First-principles data

According to hybrid DFT (HSE06), Zr2PdLi3Al2 (P3m1) (keeping the Zr2PdCu3Al2 lattice) has a calculated E_g of 0.0 eV.
At the GW (G0W0 from HSE06) level, NaIn3Sb2Te2 (P-4m2) (keeping the AgIn3Sb2Te2 lattice) shows a calculated E_g of 1.4 eV.
At the hybrid DFT (HSE06) level, Ti2W10Al3Cu (Fmm2) ((001) in-plane biaxial strain of +1.5%) shows a calculated E_g of 0.0 eV.
According to hybrid DFT (HSE06), Cu2NiO2 (C2/c) (udud magnetic order) (remark: doubtful) has a calculated E_g of 1.8 eV.
At the hybrid DFT (HSE06) level, MnRuCl6 (C2/m) (keeping the MnRuBr6 lattice) shows a calculated E_g of 1.6 eV.
At the hybrid DFT (HSE06) level, BaTa2Se2S4 (Cm) (under 0.5 GPa pressure) shows a calculated E_g of 1.7 eV.
At the DFT (LDA) level, Na2VS2F (C2/m) (at 16 GPa) shows a calculated E_g of 0.0 eV.
At the hybrid DFT (HSE06) level, CrCu2 (I4/mmm) (on the lattice of CrAu2) shows a calculated E_g of 0.0 eV.
According to hybrid DFT (HSE06), Fe4TiSi3 (P4/mmm) (-1% biaxial strain in the (001) plane) has a calculated E_g of 1.1 eV.
According to DFT (r2SCAN), TiNiSi4 (F222) has a calculated E_g of 0.0 eV.
At the hybrid DFT (HSE06) level, ordered Ge0.2Si0.8 (Imm2) shows a calculated E_g of 1.0 eV. In the lab, Ge0.2Si0.8 (alloy, amorphous) shows an optical gap of 1.62 eV (film, hydrogenated (a-Si1-xGex:H), glow discharge).
At the WC level, Zr2TiGa3 (P4/mmm) shows a calculated E_g of 0.0 eV.
At the DSH level, SrLaGaO4 (I4mm) shows a calculated E_g of 6.0 eV.
According to hybrid DFT (HSE06), Sc5Ge3 (P63/mcm) ((0001) in-plane biaxial strain of -1.5%) has a calculated E_g of 0.0 eV.
At the SOGGA level, AgAu5Sn4Sb4 (P-1) (under 4 GPa pressure) shows a calculated E_g of 0.0 eV.
According to PBEsol+D3(BJ), C4H10N12O8 (C2/c) (under 6 GPa pressure) has a calculated E_g of 2.9 eV.
At the DFT (r2SCAN) level, LaTa2Ge2 (I4/mmm) ((100) in-plane biaxial strain of -1.5%) shows a calculated E_g of 0.0 eV.
At the r2SCAN0 level, CaIn2SiO6 (Cc) ((001) in-plane biaxial strain of -1.2%) shows a calculated E_g of 4.9 eV.
According to HSEsol, Co2PdPtNi5 (P1) has a calculated E_g of 0.0 eV.
At the HSE03 level, FeRu3 (Pmm2) shows a calculated E_g of 0.0 eV.
At the hybrid DFT (HSE06) level, L12 LaSn3 (Pm-3m) shows a calculated E_g of 0.0 eV. When it is measured, the band gap is 0 eV (a metal, no gap).
According to BEEF-vdW, Sr2RuAlO6 (Fm-3m) ((001) in-plane biaxial strain of +1%) (remark: not the ground state) has a calculated E_g of 0.0 eV.
At the HISS level, LaNiO2 (P4/mmm) (+1.6% [001] uniaxial strain) shows a calculated E_g of 0.0 eV.
According to DFT (r2SCAN), Fe3AlGe2 (P6/mmm) (spins alternating (0001) planes) has a calculated E_g of 0.0 eV.